Relaxed structures from a DFT study of interstitial O near the interface of amorphous ZrO2 on amorphous Al2O3

They can include metastable forms and reference structures, such as a clean host or a free molecule. Learned potentials proposed many of the starting structures, and made any amorphous part.

A periodic cell (Al52O159Zr40, charge +2, net moment 2 μB), relaxed in r2SCAN:
251
Lattice="11 0 0 0 11 0 0 0 23.5601" pbc="T T T"
O 0.729 4.477 0.102
Zr 0.033 6.519 0.129
Zr 1.147 9.438 0.341
Zr 4.647 2.281 0.396
O 2.381 0.122 0.53
O 9.655 3.064 0.486
O 3.711 5.389 0.499
O 7.093 7.272 0.512
Zr 8.155 1.81 0.805
Zr 4.507 9.953 0.915
O 10.1 8.239 1.112
Zr 8.073 8.907 1.112
O 1.709 7.528 1.196
O 4.401 7.766 1.297
O 7.506 4.962 1.42
O 8.556 10.944 1.526
O 0.924 1.885 1.629
Zr 5.381 5.776 1.757
O 6.282 9.765 1.832
O 4.361 1.135 1.987
O 5.059 3.711 1.95
Zr 0.09 3.738 2.126
O 10.274 5.755 2.057
O 0.906 9.74 2.406
O 7.019 1.687 2.64
O 3.473 9.898 2.643
Zr 2.203 0.597 2.713
O 1.666 4.292 3.08
Zr 3.014 7.944 3.079
Zr 10.747 7.978 3.079
Zr 8.371 5.222 3.171
O 8.454 8.96 3.203
O 3.984 6.189 3.303
O 6.702 6.563 3.299
Zr 7.314 10.817 3.4
O 9.504 3.451 3.476
Zr 5.176 2.477 3.583
O 1.366 6.993 3.771
O 3.316 1.661 4.108
O 7.011 3.966 4.23
O 9.392 6.845 4.276
O 1.019 0.841 4.427
O 8.878 0.475 4.543
Zr 2.619 5.166 4.589
O 4.407 4.017 4.654
Zr 7.492 7.827 4.716
O 6.233 9.525 4.815
O 10.871 8.964 4.925
O 3.403 8.495 5.017
Zr 8.333 2.488 5.05
O 6.396 1.505 5.155
Zr 10.619 10.876 5.483
O 1.839 3.535 5.652
O 7.399 6.115 5.888
Zr 2.335 1.567 5.972
Zr 5.807 4.746 5.985
O 1.415 6.046 6.148
Zr 4.536 9.616 6.124
O 10.093 2.095 6.239
Zr 10.565 7.234 6.22
O 8.579 8.731 6.189
O 4.104 0.532 6.254
O 10.027 5.198 6.281
O 4.031 5.936 6.454
O 7.616 3.463 6.702
O 1.368 10.938 6.775
O 5.848 7.749 6.954
Zr 0.644 4.219 7.143
O 4.792 3.261 7.178
Zr 5.771 1.47 7.425
O 0.979 8.168 7.441
O 9.977 10.559 7.508
O 7.854 0.927 7.626
Zr 8.414 5.201 7.68
Zr 2.723 6.935 7.679
Zr 7.949 9.873 7.685
O 5.89 10.315 7.738
O 1.468 2.404 7.91
O 3.642 8.859 7.923
O 6.353 5.252 8.025
O 9.486 7.082 7.956
O 6.544 7.742 7.961
Zr 9.674 1.704 8.245
O 9.956 3.807 8.454
O 1.5 5.462 8.54
Zr 0.786 9.911 8.497
O 3.959 0.997 8.807
Zr 5 4.203 9.062
O 6.145 2.444 9.219
O 4.063 6.088 9.433
O 0.04 0.76 9.525
O 8.412 9.339 9.523
Zr 4.296 10.082 9.567
O 8.476 5.548 9.726
Zr 2.224 1.798 9.767
O 3.144 3.663 9.819
O 2.203 10.461 9.863
Zr 9.493 7.409 10.029
O 8.958 2.16 10.119
O 0.041 8.775 10.063
O 5.765 8.542 10.165
O 2.245 7.447 10.256
O 5.895 0.005 10.549
Zr 2.053 5.38 10.517
O 0.766 3.74 10.655
Zr 9.568 4.043 10.684
Zr 5.667 1.909 11.15
O 5.57 4.05 11.093
O 10.673 6.087 11.137
Zr 4.474 7.269 11.093
Zr 7.269 9.65 11.242
O 3.742 1.554 11.409
Zr 10.179 0.853 11.492
O 3.682 9.135 11.45
Zr 1.555 8.971 11.613
O 1.306 1.458 11.736
O 8.435 7.9 11.657
O 8.191 0.369 11.961
O 8.236 4.434 12.205
O 3.231 5.948 12.196
O 6.171 6.576 12.207
O 10.177 2.717 12.307
Al 6.514 4.839 12.304
O 10.944 10.121 12.316
Al 0.889 3.177 12.375
Al 2.763 1.225 12.892
Al 10.785 6.29 12.934
O 6.473 2.131 12.981
O 1.139 7.477 13.042
O 0.702 4.79 13.213
Al 7.531 7.365 13.162
O 6.905 9.127 13.189
O 2.118 10.479 13.389
O 2.242 2.897 13.532
Al 8.111 1.356 13.566
O 9.107 6.324 13.702
O 4.264 0.642 13.81
Al 2.771 6.598 13.828
O 9.814 0.746 13.869
O 6.614 4.652 14.067
O 3.57 8.201 14.136
Al 0.325 10.69 14.084
Al 8.397 4.559 14.174
Al 5.615 1.538 14.446
Al 3.585 10.022 14.429
O 8.642 2.83 14.501
O 4.385 5.885 14.667
O 7.027 0.477 14.753
Al 1.54 4.076 14.844
O 6.781 7.326 14.922
Al 6.851 9.711 14.873
O 0.854 1.204 15.086
Al 10.223 2.124 15.116
Al 4.917 7.551 15.203
Al 5.399 4.636 15.326
O 1.956 5.823 15.25
O 10.822 9.636 15.399
O 10.839 3.832 15.486
O 5.182 9.498 15.466
O 5.213 2.843 15.575
O 8.234 9.175 15.831
O 3.056 10.787 15.944
O 8.43 5.211 15.982
Al 8.213 7.306 16.102
Al 2.194 1.327 16.226
O 2.403 3.185 16.166
O 9.991 7.069 16.378
O 9.628 1.205 16.515
Al 10.247 5.182 16.609
Al 9.331 10.404 16.554
Al 0.067 8.442 16.675
O 4.339 7.361 16.87
Al 2.263 6.237 16.993
O 5.863 4.896 17.076
Al 4.359 10.298 17.163
Al 5.502 2.416 17.334
O 1.636 7.907 17.318
O 5.286 0.747 17.397
Al 7.651 4.649 17.519
O 0.724 5.482 17.533
O 7.246 2.842 17.556
O 7.373 7.167 17.692
Al 8.495 1.63 17.766
O 10.355 9.666 17.819
O 8.034 10.941 17.846
O 2.48 1.535 17.933
Al 2.535 3.376 17.955
Al 5.632 7.636 18.013
O 9.581 4.362 18.112
O 3.198 5.179 18.087
O 5.555 9.359 18.215
O 2.988 10.059 18.378
O 4.394 3.156 18.59
Al 4.91 4.982 18.636
Al 2.141 8.645 18.848
Al 6.919 10.191 18.942
O 1.169 3.524 19.128
Al 0.153 5.017 19.204
O 9.121 2.037 19.336
O 7.618 5.105 19.27
Al 2.685 0.486 19.429
O 5.359 6.586 19.382
Al 10.698 10.353 19.413
Al 7.993 6.931 19.486
O 0.854 0.61 19.73
O 9.713 6.87 19.693
Al 8.816 3.818 19.775
O 7.6 8.775 19.783
O 0.705 8.975 19.844
O 1.11 6.234 20.132
O 3.072 7.889 20.11
O 6.709 0.396 20.301
Al 0.993 2.28 20.368
O 5.354 4.412 20.432
O 2.745 1.964 20.476
Al 3.973 3.186 20.542
Al 0.009 7.549 20.599
O 9.445 10.744 20.569
Al 8.268 1.26 20.735
O 10.266 4.218 20.721
O 3.779 10.611 20.738
Al 2.682 6.286 20.939
O 7.854 3.037 21.087
Al 5.684 6.056 21.172
O 2.981 4.51 21.289
O 7.288 6.883 21.311
Al 3.961 8.858 21.337
Al 5.28 0.285 21.443
Al 7.224 8.644 21.499
O 5.06 2.214 21.585
Al 6.367 3.453 21.829
O 5.641 9.333 21.8
O 4.3 6.939 21.91
O 0.438 2.372 22.072
O 0.05 8.082 22.317
Al 9.541 10.589 22.311
O 8.479 0.974 22.512
Al 10.343 3.822 22.516
O 6.268 5.048 22.626
O 1.922 6.325 22.592
O 8.401 9.28 22.655
O 9.418 5.501 22.885
Al 2.475 4.524 23.05
O 3.074 8.912 22.974
O 0.06 10.939 23.097
O 5.174 0.383 23.23
Al 7.719 5.789 23.329
Al 1.295 1.501 23.441
O 2.761 2.757 23.392
O 6.603 2.689 23.491
Al 3.277 7.106 23.555

A periodic cell (Al52O159Zr40), relaxed in r2SCAN:
251
Lattice="11 0 0 0 11 0 0 0 23.5601" pbc="T T T"
Al 7.702 5.683 0.025
O 0.679 4.497 0.136
Al 3.262 7.124 0.058
Zr 10.992 6.542 0.163
Zr 4.615 2.27 0.441
Zr 1.098 9.445 0.377
O 9.583 3.075 0.526
O 3.705 5.403 0.547
O 2.302 0.133 0.581
O 7.048 7.226 0.592
Zr 8.105 1.766 0.848
Zr 4.479 9.987 1.042
O 10.076 8.281 1.075
Zr 8.009 8.915 1.109
O 1.667 7.515 1.238
O 4.35 7.788 1.388
O 8.587 10.914 1.449
O 0.835 1.921 1.667
O 7.407 4.962 1.654
O 6.283 9.816 1.833
Zr 5.322 5.808 1.895
O 4.315 1.097 2.001
O 4.999 3.685 2.007
O 10.2 5.85 2.124
Zr 10.978 3.789 2.162
O 0.85 9.705 2.42
O 6.93 1.593 2.61
O 3.391 9.896 2.745
Zr 2.119 0.609 2.761
O 1.601 4.306 3.04
Zr 10.606 7.995 3.08
Zr 2.872 7.955 3.162
O 8.438 8.899 3.162
O 3.874 6.206 3.361
Zr 8.26 5.28 3.476
O 6.569 6.62 3.474
Zr 7.385 10.783 3.533
Zr 5.183 2.448 3.626
O 9.477 3.568 3.6
O 1.213 6.976 3.872
O 3.282 1.665 4.113
O 9.075 0.712 4.219
O 6.915 3.837 4.314
O 0.986 0.716 4.441
O 9.362 6.931 4.415
O 4.367 4.027 4.636
Zr 2.57 5.075 4.592
O 6.059 9.54 4.611
Zr 7.441 7.896 4.92
O 10.894 8.931 4.968
Zr 8.374 2.47 5.085
O 3.256 8.409 5.109
O 6.518 1.362 5.164
Zr 10.43 10.815 5.531
O 1.767 3.45 5.612
O 7.629 5.809 5.651
O 8.453 9.652 5.681
Zr 5.696 4.995 5.938
Zr 2.28 1.462 5.951
Zr 10.844 7.153 6.119
Zr 4.564 9.483 6.07
O 4.083 0.461 6.247
O 1.52 5.973 6.209
O 10.152 1.907 6.271
O 10.186 5.136 6.291
O 5.779 7.566 6.334
O 3.933 5.817 6.521
O 1.31 10.857 6.771
O 8.002 3.267 6.909
O 7.009 7.885 7.033
O 4.968 3.273 7.07
Zr 0.753 4.155 7.229
Zr 5.722 1.392 7.393
Zr 8.509 5.191 7.548
O 1.066 8.141 7.483
Zr 7.88 9.751 7.627
O 9.927 10.506 7.598
O 7.741 0.8 7.711
O 9.484 7.267 7.723
O 5.83 10.227 7.735
Zr 2.777 6.948 7.763
O 1.657 2.354 7.89
O 6.431 5.272 7.885
O 3.687 8.8 7.961
Zr 9.485 1.72 8.218
O 10.098 3.773 8.491
Zr 0.747 9.93 8.477
O 1.512 5.474 8.602
O 4.025 0.976 8.83
Zr 5.107 4.205 8.969
O 6.154 2.427 9.176
O 4.142 6.054 9.449
O 0.024 0.835 9.501
O 8.461 9.303 9.527
Zr 4.335 10.046 9.521
O 8.579 5.575 9.593
O 3.253 3.638 9.745
Zr 2.261 1.775 9.77
O 2.211 10.473 9.839
Zr 9.507 7.43 9.93
O 8.908 2.217 10.138
O 5.819 8.514 10.147
O 0.095 8.732 10.069
O 2.333 7.414 10.257
Zr 2.187 5.319 10.512
Zr 9.629 4.072 10.646
O 5.919 10.984 10.567
O 0.878 3.719 10.667
O 5.65 4.057 11.032
Zr 5.675 1.906 11.089
O 10.666 6.075 11.116
Zr 4.529 7.281 11.081
Zr 7.322 9.627 11.198
Zr 10.213 0.863 11.445
O 3.753 1.588 11.426
O 3.708 9.14 11.438
O 8.476 7.856 11.614
Zr 1.589 8.96 11.579
O 1.324 1.441 11.759
O 8.245 0.351 11.942
O 8.277 4.478 12.174
O 3.283 5.936 12.213
O 6.202 6.572 12.213
O 10.208 2.728 12.274
Al 6.55 4.835 12.276
O 10.973 10.127 12.299
Al 0.918 3.171 12.382
Al 2.78 1.221 12.899
O 6.498 2.123 12.934
Al 10.805 6.288 12.891
O 1.169 7.467 13.024
Al 7.581 7.36 13.134
O 0.714 4.786 13.224
O 6.978 9.114 13.174
O 2.138 10.477 13.405
Al 8.139 1.352 13.524
O 2.262 2.898 13.55
O 9.139 6.333 13.708
O 4.282 0.641 13.813
Al 2.784 6.601 13.82
O 9.833 0.749 13.876
O 6.633 4.634 14.046
Al 8.422 4.569 14.148
O 3.585 8.202 14.141
Al 0.338 10.689 14.067
Al 5.645 1.546 14.404
Al 3.606 10.024 14.434
O 8.665 2.836 14.466
O 7.049 0.48 14.724
O 4.405 5.881 14.672
Al 6.873 9.71 14.846
Al 1.548 4.085 14.851
O 6.797 7.326 14.914
O 0.868 1.206 15.09
Al 10.234 2.127 15.106
Al 4.935 7.549 15.196
Al 5.42 4.627 15.311
O 1.971 5.833 15.257
O 10.834 9.645 15.403
O 10.848 3.835 15.498
O 5.206 9.503 15.451
O 5.233 2.829 15.562
O 8.241 9.187 15.837
O 8.435 5.211 15.977
O 3.077 10.8 15.953
Al 8.212 7.317 16.1
Al 2.2 1.336 16.233
O 2.406 3.193 16.18
O 9.986 7.083 16.399
O 9.644 1.228 16.52
Al 10.247 5.187 16.616
Al 9.332 10.427 16.553
Al 0.063 8.459 16.692
O 4.326 7.37 16.858
Al 2.267 6.248 17.001
O 5.854 4.889 17.07
Al 4.353 10.309 17.183
Al 5.502 2.421 17.335
O 1.63 7.916 17.343
O 5.29 0.749 17.448
O 7.248 2.849 17.541
Al 7.645 4.656 17.512
O 0.721 5.493 17.542
O 7.354 7.166 17.683
Al 8.509 1.657 17.767
O 10.353 9.697 17.826
O 8.026 10.975 17.824
O 2.471 1.542 17.945
Al 2.524 3.384 17.976
Al 5.612 7.633 18.013
O 9.576 4.369 18.118
O 3.19 5.177 18.09
O 5.543 9.357 18.211
O 2.974 10.07 18.394
O 4.4 3.163 18.601
Al 4.903 4.981 18.648
Al 2.13 8.655 18.879
Al 6.897 10.233 18.914
O 1.145 3.535 19.146
Al 0.134 5.039 19.219
O 9.111 2.056 19.346
O 7.598 5.109 19.255
O 5.31 6.587 19.372
Al 10.678 10.37 19.439
Al 2.669 0.5 19.452
Al 7.99 6.95 19.469
O 9.721 6.849 19.664
O 7.651 8.837 19.72
O 0.84 0.626 19.75
Al 8.794 3.837 19.792
O 0.677 8.98 19.852
O 1.114 6.237 20.153
O 3.046 7.91 20.158
O 6.681 0.419 20.288
Al 0.974 2.298 20.401
O 2.728 1.992 20.482
O 5.332 4.433 20.469
Al 3.961 3.206 20.586
Al 10.995 7.543 20.603
O 9.432 10.776 20.596
Al 8.242 1.274 20.741
O 10.235 4.247 20.752
O 3.735 10.631 20.763
Al 2.677 6.298 20.995
O 7.825 3.044 21.085
Al 5.696 6.077 21.201
O 7.245 6.946 21.195
O 2.96 4.516 21.341
Al 7.221 8.683 21.426
Al 3.939 8.876 21.385
Al 5.255 0.287 21.46
O 5.048 2.222 21.606
O 5.636 9.358 21.728
Al 6.359 3.463 21.869
O 4.295 6.947 21.945
O 0.402 2.391 22.102
O 0.02 8.057 22.31
Al 9.484 10.605 22.35
O 8.416 0.987 22.514
Al 10.295 3.836 22.558
O 6.343 5.07 22.631
O 1.912 6.335 22.639
O 8.36 9.27 22.632
O 9.357 5.486 22.97
O 3.063 8.922 23.024
Al 2.449 4.54 23.111
O 0.022 10.943 23.1
O 5.1 0.363 23.244
O 2.724 2.767 23.439
Al 1.237 1.519 23.497
O 6.566 2.703 23.526

A periodic cell (Al52O159Zr40, charge +2, net moment 2 μB), relaxed in r2SCAN:
251
Lattice="11 0 0 0 11 0 0 0 23.5601" pbc="T T T"
O 0.718 4.474 0.106
Zr 0.032 6.514 0.125
Zr 1.134 9.431 0.336
Zr 4.627 2.276 0.402
O 2.357 0.119 0.539
O 9.637 3.059 0.49
O 3.716 5.378 0.496
O 7.114 7.228 0.543
Zr 8.135 1.806 0.809
Zr 4.496 9.957 0.924
O 10.11 8.243 1.09
Zr 8.071 8.882 1.088
O 1.709 7.52 1.183
O 4.393 7.755 1.31
O 7.484 4.919 1.504
O 8.568 10.94 1.503
O 0.893 1.88 1.64
Zr 5.354 5.763 1.798
O 6.293 9.763 1.768
O 4.356 1.119 1.986
O 5.03 3.696 1.972
Zr 0.047 3.741 2.134
O 10.255 5.771 2.072
O 0.901 9.72 2.397
Zr 2.166 0.573 2.719
O 7.014 1.676 2.655
O 3.461 9.889 2.651
O 1.643 4.267 3.062
Zr 2.987 7.937 3.075
Zr 10.72 7.945 3.064
O 8.443 8.934 3.185
Zr 8.33 5.226 3.277
O 3.958 6.177 3.317
O 6.658 6.568 3.341
Zr 7.343 10.79 3.359
O 9.485 3.462 3.524
Zr 5.163 2.451 3.595
O 1.352 6.961 3.741
O 3.299 1.62 4.113
O 6.969 3.933 4.255
O 9.375 6.849 4.296
O 0.992 0.788 4.447
O 8.87 0.476 4.56
Zr 2.581 5.143 4.577
O 4.373 3.988 4.655
O 6.191 9.604 4.676
Zr 7.427 7.843 4.772
O 10.909 8.937 4.895
O 3.351 8.486 5.029
Zr 8.311 2.472 5.082
O 6.371 1.526 5.213
Zr 10.58 10.808 5.498
O 1.801 3.499 5.635
O 7.447 6.026 5.839
Zr 2.325 1.535 5.964
Zr 5.754 4.768 5.98
O 1.355 6.023 6.113
O 8.654 8.778 6.125
Zr 4.552 9.571 6.093
Zr 10.505 7.22 6.202
O 4.096 0.514 6.298
O 10.083 2.093 6.28
O 9.987 5.171 6.297
O 3.972 5.905 6.423
O 6.033 7.959 6.56
O 7.589 3.426 6.755
O 1.361 10.908 6.793
Zr 0.603 4.171 7.12
O 4.782 3.27 7.192
Zr 5.778 1.462 7.402
O 0.928 8.162 7.406
O 9.976 10.514 7.537
O 7.838 0.845 7.643
Zr 2.679 6.938 7.595
Zr 8.372 5.18 7.671
Zr 7.916 9.754 7.705
O 6.486 7.888 7.808
O 5.856 10.329 7.802
O 1.503 2.381 7.917
O 3.623 8.831 7.901
O 6.299 5.319 8.013
O 9.428 7.088 7.952
Zr 9.635 1.645 8.25
O 9.933 3.776 8.472
O 1.481 5.429 8.495
Zr 0.82 9.896 8.473
O 3.991 0.988 8.876
Zr 4.988 4.219 9.043
O 6.149 2.48 9.219
O 0.048 0.724 9.534
O 3.951 6.161 9.463
Zr 4.333 10.026 9.523
O 8.481 9.341 9.563
O 8.449 5.53 9.739
Zr 2.237 1.772 9.766
O 3.143 3.684 9.806
O 2.228 10.447 9.876
Zr 9.45 7.364 10.024
O 1.95 7.523 10.025
O 8.965 2.127 10.141
O 0.082 8.687 10.101
O 5.866 8.528 10.21
Zr 2.016 5.353 10.453
O 0.787 3.71 10.643
O 5.855 10.975 10.649
Zr 9.574 4.02 10.672
Zr 5.64 1.91 11.115
O 5.552 4.112 11.087
O 10.674 6.044 11.117
Zr 4.692 7.175 11.104
O 3.659 8.929 11.332
Zr 7.314 9.663 11.266
O 3.724 1.628 11.435
Zr 10.196 0.867 11.493
Zr 1.556 8.982 11.644
O 8.479 7.896 11.688
O 1.308 1.45 11.756
O 8.211 0.38 11.979
O 3.161 6.097 12.094
O 8.269 4.401 12.218
O 6.27 6.523 12.244
O 10.199 2.73 12.312
Al 6.557 4.765 12.33
O 10.957 10.121 12.314
Al 0.911 3.18 12.377
Al 2.766 1.241 12.905
O 6.473 2.164 12.947
Al 10.788 6.277 12.913
O 1.109 7.495 13.034
O 0.745 4.806 13.194
Al 7.59 7.359 13.195
O 6.928 9.11 13.201
O 2.141 10.468 13.374
O 2.258 2.912 13.54
Al 8.12 1.371 13.558
O 9.133 6.304 13.707
O 4.274 0.643 13.797
Al 2.76 6.628 13.795
O 9.827 0.75 13.87
O 6.638 4.628 14.092
O 3.573 8.216 14.124
Al 0.333 10.695 14.086
Al 8.424 4.554 14.2
Al 5.618 1.563 14.414
Al 3.604 10.03 14.436
O 8.651 2.823 14.51
O 4.398 5.885 14.589
O 7.021 0.496 14.729
Al 1.553 4.097 14.843
O 6.796 7.31 14.929
Al 6.856 9.731 14.871
O 0.876 1.208 15.069
Al 10.239 2.129 15.111
O 1.978 5.845 15.237
Al 4.926 7.548 15.177
Al 5.392 4.639 15.318
O 10.834 9.641 15.4
O 10.842 3.851 15.462
O 5.19 9.498 15.455
O 5.199 2.84 15.567
O 8.238 9.188 15.825
O 3.07 10.807 15.94
O 8.442 5.215 15.988
Al 8.212 7.322 16.119
Al 2.201 1.343 16.226
O 2.398 3.198 16.166
O 9.989 7.083 16.386
O 9.657 1.216 16.518
Al 10.252 5.192 16.611
Al 9.335 10.418 16.557
Al 0.069 8.451 16.684
O 4.33 7.338 16.835
Al 2.281 6.253 16.988
O 5.857 4.9 17.062
Al 4.351 10.31 17.174
Al 5.503 2.415 17.33
O 1.639 7.917 17.323
O 5.3 0.742 17.426
O 7.248 2.848 17.529
Al 7.646 4.652 17.511
O 0.736 5.489 17.52
O 7.358 7.171 17.689
Al 8.507 1.649 17.755
O 10.354 9.678 17.82
O 8.028 10.964 17.817
O 2.49 1.544 17.929
Al 2.536 3.387 17.958
Al 5.612 7.626 17.998
O 9.593 4.367 18.11
O 3.201 5.178 18.079
O 5.541 9.35 18.199
O 2.975 10.068 18.374
O 4.403 3.159 18.589
Al 4.911 4.979 18.637
Al 2.133 8.654 18.858
Al 6.9 10.219 18.908
O 1.166 3.529 19.123
Al 0.154 5.025 19.196
O 9.111 2.052 19.331
O 7.613 5.107 19.254
Al 2.68 0.496 19.431
O 5.329 6.584 19.365
Al 10.692 10.364 19.42
Al 7.993 6.949 19.472
O 0.851 0.622 19.722
O 9.718 6.865 19.668
O 7.629 8.822 19.736
Al 8.815 3.833 19.778
O 0.695 8.982 19.847
O 1.117 6.24 20.121
O 3.067 7.899 20.116
O 6.698 0.413 20.281
Al 0.988 2.29 20.371
O 5.354 4.42 20.441
O 2.741 1.975 20.472
Al 3.974 3.191 20.547
Al 0.005 7.545 20.589
O 9.443 10.77 20.574
Al 8.257 1.271 20.729
O 10.269 4.228 20.722
O 3.767 10.619 20.731
Al 2.687 6.288 20.941
O 7.856 3.047 21.091
Al 5.699 6.068 21.171
O 7.267 6.927 21.23
O 2.975 4.508 21.29
Al 3.961 8.866 21.338
Al 5.273 0.292 21.435
Al 7.229 8.674 21.445
O 5.062 2.219 21.582
Al 6.367 3.461 21.833
O 5.644 9.348 21.766
O 4.303 6.939 21.909
O 0.424 2.37 22.073
O 0.047 8.063 22.305
Al 9.521 10.603 22.316
O 8.446 0.977 22.509
Al 10.333 3.819 22.518
O 6.315 5.063 22.616
O 1.924 6.318 22.592
O 8.393 9.275 22.634
O 9.406 5.482 22.905
O 3.079 8.912 22.976
Al 2.466 4.52 23.053
O 0.045 10.936 23.095
O 5.141 0.383 23.219
O 2.743 2.752 23.395
Al 7.735 5.712 23.444
Al 1.273 1.499 23.453
O 6.583 2.699 23.501
Al 3.283 7.101 23.555
